Calculated properties

At the HSE level, substitutional mercury in cubic diamond (carbon) (charge -1, spin 1/2, about C3v symmetry, nucleus: C with 3 C at 1.48 to 1.51 Å and 1 Hg at 1.92 Å, 3.12 Å from the atom with the most spin, mean of 3 alike) shows a smallest-magnitude principal component of the carbon-13 HFC tensor of -2.49 MHz, a middle principal component of the carbon-13 HFC tensor (ordered by magnitude) of -3.29 MHz, a largest-magnitude principal component of the carbon-13 HFC tensor of 15.2 MHz and a core polarisation term of the ¹³C isotropic HFCC of -6.74 MHz.
At the HSE level, a sulfur-for-carbon substitution paired with nitrogen in an interstitial position in 4H-silicon carbide [No. 186] (4H polytype, charge 0, spin 1/2, on the hexagonal site of C, about C1 symmetry, nucleus: C with 4 Si at 1.84 to 1.88 Å, 1.84 Å from the atom with the most spin) (remark: this charge is never the stable one) shows a smallest-magnitude principal component of the carbon-13 HFC tensor of 38.7 MHz, a middle principal component of the carbon-13 HFC tensor (ordered by magnitude) of 38.9 MHz, a largest-magnitude principal component of the carbon-13 HFC tensor of 45.3 MHz and a core polarisation term of the ¹³C isotropic HFCC of -0.50 MHz.
According to HSE, a carbon-for-boron substitution paired with a carbon-for-nitrogen substitution in boron nitride (BN) [No. 216] (charge +1, spin 1/2, about Cs symmetry, nucleus: C with 1 C at 1.50 Å and 3 B at 1.59 to 1.72 Å, part of the defect and with the most spin) has a smallest-magnitude principal component of the carbon-13 HFC tensor of -21.9 MHz, a middle principal component of the carbon-13 HFC tensor (ordered by magnitude) of -22.2 MHz, a largest-magnitude principal component of the carbon-13 HFC tensor of 91.7 MHz and a core polarisation term of the ¹³C isotropic HFCC of -42.5 MHz.
At the HSE level, a carbon-for-silicon substitution paired with potassium in an interstitial position in alpha-quartz silica [No. 154] (charge 0, spin 1/2, about C1 symmetry, nucleus: C with 3 O at 1.31 to 1.38 Å and 1 K at 3.04 Å, part of the defect and with the most spin) shows a smallest-magnitude principal component of the carbon-13 HFC tensor of 409 MHz, a middle principal component of the carbon-13 HFC tensor (ordered by magnitude) of 409 MHz, a largest-magnitude principal component of the carbon-13 HFC tensor of 619 MHz and a core polarisation term of the ¹³C isotropic HFCC of -70.3 MHz.
According to HSE, a carbon-for-oxygen substitution paired with a missing oxygen atom in beta-gallium oxide (charge -1, spin 1/2, on the O site with 3 Ga at a mean 1.91 Å and the O site with 4 Ga at a mean 2.01 Å, about Cs symmetry, nucleus: C with 4 Ga at 1.93 to 1.96 Å, part of the defect, 4.1 Å from the atom with the most spin) (remark: this charge is never the stable one) has a smallest-magnitude principal component of the carbon-13 HFC tensor of 27.9 MHz, a middle principal component of the carbon-13 HFC tensor (ordered by magnitude) of 28.1 MHz, a largest-magnitude principal component of the carbon-13 HFC tensor of 43.1 MHz and a core polarisation term of the ¹³C isotropic HFCC of -4.93 MHz.